DFT results

Task: estimate the HSE06 on r2SCAN geometries result for an In atom (bonded to 6 O; 3.95 Å from the defect) at interstitial H (charge -1; as H on metal; nearest metals Zn at 1.6 Å, Zn at 1.7 Å, In at 3.2 Å, In at 3.2 Å and Ga at 3.3 Å) in amorphous InGaZnO4 (a-InGaZnO4) (remark: such values missed their lab check, which had only other elements; a learned potential made the glass; usually not the lowest form at this charge; the sign means little, as η is near 1).
Answer: indium-115 quadrupolar coupling C_Q 89 MHz